First-principles data

Calculations on NbV2C2 (space group R-3m) with DFT (PBEsol) yield a volume of 10.9 Å³/atom.

Calculations on Al3C (space group R-3m) with DFT (PBEsol) yield a volume of 13.4 Å³/atom.